bond-breaking step Si<sub>2</sub>H<sub>6</sub>* → SiH<sub>3</sub>SiH<sub>2</sub>* + H* on silicon-precovered iridium (111), 7.8 Si nm⁻², 1.03 nm² surface supercell | harmonic transition-state theory on RPBE//rev-vdW-DF2 | log10 of the backward rate constant in s⁻¹ (300 °C, per site at unit coverages): 1.2 | log10 of the reaction probability per collision from the gas (300 °C): -7.8
In-substituted wurtzite GaN (33.3% cation-site substitution), (0001) film, in-plane biaxial strain -3%, a single quasi-random Ga<sub>32</sub>In<sub>16</sub>N<sub>48</sub> configuration | r2SCAN+rVV10 | mean Born effective charge of Ga (perpendicular to c): 2.64 e | mean Born effective charge of Ga (along c): 2.84 e | mean Born effective charge of In (perpendicular to c): 2.76 e | mean Born effective charge of In (along c): 2.93 e | mean Born effective charge of N (perpendicular to c): -2.68 e | mean Born effective charge of N (along c): -2.87 e
bare Mo(110) versus amorphous Si2N2O with 1.7 NH2, 3.4 OH and 3.4 NH per nm², initial uptake of MoOCl4 with no inhibitor, under 10 Pa of precursor | transition-state theory on r2SCAN+rVV10 (no better than guessing on published processes) (remark: this method missed its lab check on sticking probabilities; first steps on ideal surfaces, not a film's selectivity; one patch of a glass that a learned potential made; the slab has a lower form; this approach missed its lab check on selectivity; uptake on Mo(110) may be too high) | log10 of the uptake rate on Mo(110) over that on Si2N2O (250 °C): 0.0 | log10 of the uptake rate on Mo(110) over that on Si2N2O (400 °C): 0.5 | log10 of the uptake rate on Mo(110) over that on Si2N2O (550 °C): 1.2
non-crystalline InGaZnO<sub>4</sub> formed by cooling at 3 kelvin per picosecond, In atom (bonded to 6 O; 2.60 Å from the defect) at interstitial H (charge +1; as a hydroxyl; nearest metals Ga at 2.5 Å, Ga at 2.6 Å, In at 2.6 Å, In at 2.7 Å and In at 2.7 Å) | LAK on r2SCAN geometries (remark: such values missed their lab check, which had only other elements; a learned potential made the glass) | quadrupole coupling C_Q of ¹¹⁵In: -381 MHz
hydroxylated α-cristobalite SiO<sub>2</sub>(101) (single silanols, 4.9 OH/nm²), C atom (in C9H16HfN2; bonded to 2 H and N) of the adsorbed product of the step O-Hf(C5H5)(NMe2)2* + H → O-Hf(C5H5)(NMe2)(NMeCH2)* + H2 (earlier: HfCp(NMe2)3 binds at O-H and loses NMe2 as HNMe2), adsorption density 0.61 nm⁻² | PBEsol ΔSCF on r2SCAN+rVV10 geometries (remark: its lab check passed, but had no case like this; the product may have lower forms; about the mean of a spin-split line) | core-level C 1s binding energy (from the vacuum level of the adsorbate-free surface, calibrated to one measured line): 290.01 eV
amorphous In-Ga-Zn-O (In:Ga:Zn = 1:4:1), Zn atom (neighbours O at 1.92, 1.96 and 1.98 Å; H at 1.70 Å; nearest metal Ga at 2.88 Å; 1.7 Å from the defect) at an O vacancy holding one H (charge 0; as H on metal; the missing O was bonded to 1 In, 1 Ga and 1 Zn; nearest metals Ga at 1.7 Å, In at 1.8 Å, Zn at 2.1 Å, Ga at 3.5 Å and Zn at 3.6 Å) | LAK on r2SCAN geometries (remark: not checked against measurements; a learned potential made the glass; it may ionize in a larger cell; the isotropic part lacks core polarization; this form is never the stable one in HSE06) | isotropic ⁶⁷Zn hyperfine coupling: 96.0 MHz | principal ⁶⁷Zn hyperfine value (smallest in size): 90.0 MHz | principal ⁶⁷Zn hyperfine value (middle in size): 90.0 MHz | principal ⁶⁷Zn hyperfine value (largest in size): 108 MHz
reaction Mo(Cp)* → Mo(cyclo[CCHCHCHCH])* + H* on Mo(110) | rev-vdW-DF2 (remark: this method puts whole depositions too far uphill) | reaction energy (each species adsorbed separately): -0.29 eV
NiSi(010) surface step SiH<sub>3</sub>(ad) → SiH<sub>2</sub>(ad) + H(ad) (Ni/Si-terminated, cell edges b < a < c) | RPBE//rev-vdW-DF2 (remark: a pose with a barely broken bond is lower) | activation barrier from the adsorbed reactant: 0.47 eV
Si–N bond rupture upon H<sub>3</sub>PO<sub>4</sub> attack on the silicon nitride model compound Si(NH<sub>2</sub>)F<sub>2</sub>-NHSiH<sub>3</sub> in aqueous media, with 3 extra explicit water molecules and 1 M etchant, via an associative route | r2SCAN-D4/SMD//B3LYP-D4 (remark: this method missed its lab check; the vibrations don't confirm a saddle) | Gibbs energy of the first transition state relative to the separated reactants (Si-O forms, 25 °C): 23.9 kJ/mol
diamond cubic Si [Fd-3m], (C<sub>i</sub> + Sn<sub>Si</sub>) complex, charge +1, spin 1/2, about Cs symmetry, nucleus: Sn with 4 Si at 2.55 to 2.70 Å, part of the defect, 3.88 Å from the atom with the most spin | PBEsol on HSE06 geometries (remark: sensitive to the k-mesh; the isotropic part lacks core polarization) | isotropic ¹¹⁹Sn hyperfine coupling a: 14.8 MHz | axial ¹¹⁹Sn hyperfine coupling b (A∥ = a + 2b): 1.12 MHz
F atom elimination from SnF(OH) upon gas-phase electron capture to leave the Sn(OH)⁻ anion | r2SCAN-D4//ωB97X-D3(BJ) (remark: not checked against measurements) | thermochemical threshold energy at 0 K: 4.37 eV
WSi<sub>2</sub> [I4/mmm], C11b lattice, tensile axis [100], 8 GPa isotropic pressure maintained, all other σ<sub>ij</sub> relaxed, σ and ε taken from the pressurized state | r2SCAN | distance between the Si-Si neighbours that the load stretches most (at 12.5% tensile strain): 2.694 Å